Computed values

Within r²SCAN+rVV10, the reaction Si-O + HF → Si-F + H-O of one molecule with one Si-O bond in amorphous CaMgSi2O6 (at one 1.65 Å bond picked as typical, with the attacked Si bonded to 4 O, and the leaving O to 2 Si at an angle of 121° to the bond) (remark: not checked against measurements; a learned potential made the glass; other bonds change too; the search is unsure in glasses with a metal) is found to have an energy of the molecule beside the bond before it reacts (relative to the free gas and the empty glass) of -0.81 eV.

Within r²SCAN+rVV10, the reaction Hf-O + NH3 → Hf-NH2 + H-O of one molecule with one Hf-O bond in HfAl2O5 glass (one site picked for a low TS, d(Hf–O) = 3.89 Å, CN(attacked Hf) = 6 O, CN(leaving O) = 1 Al + 2 Hf, angles to the bond at O = 64°, 67°, 134°) (remark: not checked against measurements; a learned potential made the glass; other bonds change too; the search is unsure in glasses with a metal; counted from a lower form of the glass) is found to have an energy of the molecule beside the bond before it reacts (relative to the free gas and the empty glass) of -0.60 eV.

The reaction S-S + CH3OH → S-OCH3 + H-S of one molecule with one S-S bond in GeS2 glass (bond length 2.05 Å at one typical site, S under attack bonded to 1 S and 1 Ge, leaving S to 1 S and 1 Ge, inclined 93° to the bond) was studied in r²SCAN on r²SCAN+rVV10 geometries (remark: not checked against measurements; a learned potential made the glass), where its energy of the molecule beside the bond before it reacts (relative to the free gas and the empty glass) equals 0.03 eV.

The reaction Ta-O + H2S → Ta-SH + H-O of one molecule with one Ta-O bond in Ta2O5 glass (attack on Ta bonded to 6 O, cleaving one 1.94 Å bond to O that bridges 2 Ta at 133°, site chosen for low product energy) was studied in rev-vdW-DF2 on r²SCAN+rVV10 geometries (remark: not checked against measurements; a learned potential made the glass; other bonds change too; the search is unsure in glasses with a metal), where its energy of the molecule beside the bond before it reacts (relative to the free gas and the empty glass) equals 0.21 eV.

The reaction In-O + NH3 → In-NH2 + H-O of one molecule with one In-O bond in InGaZnO4 glass (one representative bond of length 2.19 Å between the attacked In (bound to 6 O) and the departing O (bound to 4 In, at 108°, 112° and 139° to the bond)) was studied in r²SCAN on r²SCAN+rVV10 geometries (remark: not checked against measurements; a learned potential made the glass; the search is unsure in glasses with a metal), where its energy of the molecule beside the bond before it reacts (relative to the free gas and the empty glass) equals 1.44 eV.

Within r²SCAN+rVV10, the reaction Si-O + H2 → Si-H + H-O of one molecule with one Si-O bond in Hf2Si2O5N2 glass (at a typical Si–O–Si linkage of 132°, breaking bond 1.63 Å, target Si bonded to 1 O and 3 N, leaving O to 2 Si) (remark: not checked against measurements; a learned potential made the glass; the search is unsure in glasses with a metal) is found to have an energy of the molecule beside the bond before it reacts (relative to the free gas and the empty glass) of -0.23 eV.

Within r²SCAN+rVV10, the reaction As-Se + HCl → As-Cl + H-Se of one molecule with one As-Se bond in As2Se3 glass (attack on the As of an AsSe3 unit at one 2.42 Å bond chosen for a low saddle point, leaving Se shared by 2 As with a bridging angle of 105°) (remark: not checked against measurements; a learned potential made the glass) is found to have an energy of the molecule beside the bond before it reacts (relative to the free gas and the empty glass) of -0.37 eV.

The reaction Na-O + H2 → Na-H + H-O of one molecule with one Na-O bond in amorphous Na2Si2O5 (at one 2.24 Å bond picked as typical, with the attacked Na bonded to 5 O, and the leaving O to 1 Si and 3 Na at angles of 86°, 116° and 120° to the bond) was studied in PBE0-D3(BJ) on r²SCAN+rVV10 geometries (remark: not checked against measurements; a learned potential made the glass; other bonds change too; the search is unsure in glasses with a metal; includes a lasting rearrangement of the glass), where its energy of the molecule beside the bond before it reacts (relative to the free gas and the empty glass) equals 0.79 eV.

The reaction Si-O + H2S → Si-SH + H-O of one molecule with one Si-O bond in SiO2 glass with six Si atoms per OH group (represented by Si36O75H6) (attack on the Si of an SiO4 unit at one 1.61 Å bond chosen for a low saddle point, leaving O shared by 2 Si with a bridging angle of 140°) was studied in rev-vdW-DF2 on r²SCAN+rVV10 geometries (remark: not checked against measurements; the glass is a bond-switching model), where its energy of the molecule beside the bond before it reacts (relative to the free gas and the empty glass) equals -0.52 eV.

The reaction Al-O + H2O → Al-OH + H-O of one molecule with one Al-O bond in LaAlO3 glass (local environment of one typical 1.78 Å bond: 4 O around the attacked Al, 2 Al and 1 La around the leaving O, whose remaining bonds make 114° and 122° with that bond) was studied in rev-vdW-DF2 on r²SCAN+rVV10 geometries (remark: not checked against measurements; a learned potential made the glass; other bonds change too; the search is unsure in glasses with a metal), where its energy of the molecule beside the bond before it reacts (relative to the free gas and the empty glass) equals -0.28 eV.

The reaction Ge-Ge + NH3 → Ge-NH2 + H-Ge of one molecule with one Ge-Ge bond in GeSe glass (at one 2.5 Å bond picked for a low transition state and for a low product, with the attacked Ge bonded to 3 Se and 1 Ge, and the leaving Ge to 4 Ge at angles of 82°, 107° and 112° to the bond) was studied in rev-vdW-DF2 on r²SCAN+rVV10 geometries (remark: not checked against measurements; a learned potential made the glass), where its energy of the molecule beside the bond before it reacts (relative to the free gas and the empty glass) equals 0.06 eV.

The reaction B-O + HBr → B-Br + H-O of one molecule with one B-O bond in BPSG (Si28B6P4O75 model, Si:B:P = 14:3:2) (at one 1.37 Å bond chosen for a low-energy saddle point, where the B under attack has 3 O neighbours and the leaving O has 1 B and 1 Si, its other bond lying at 118° to this one) was studied in rev-vdW-DF2 on r²SCAN+rVV10 geometries (remark: not checked against measurements; the glass is a bond-switching model), where its energy of the molecule beside the bond before it reacts (relative to the free gas and the empty glass) equals -0.39 eV.